DFT results

CsCl-type AgCd, at 3 GPa; DFT-PBE; DOS near EF (about ±0.2 eV): 0.244 states/eV per atom; average electron speed at the Fermi level: 14.74 10⁵ m/s; Drude plasma energy ħω_p averaged over directions: 9.325 eV; direction-averaged ρλ: 8.805 10⁻¹⁶ Ω m²
BeZnS₂ [P-4m2, #115]; DFT-r2SCAN; atomic volume: 16.9 A^3/atom
GaBP2 [P-4m2]; PET-OMat-S (machine-learned potential); lowest optical-branch frequency at the BZ center (negative for an imaginary mode): 171.9 1/cm; κl,avg (300 K): 70.54 W/m-K; κ_lat ⊥ c at 300 K: 77.25 W/m-K; lattice thermal conductivity κL along c at 300 K: 57.12 W/m-K; average lattice thermal conductivity of the isotopically pure crystal at 300 K: 76.84 W/m-K
Sc₃GaN₄ [R-3m, #166], at the lattice parameters of Sc₃InN₄; DFT-PBEsol; mean nearest-neighbour distance: 2.252 Å; ⟨dNN⟩ (Ga site, 6-fold coordination): 2.217 Å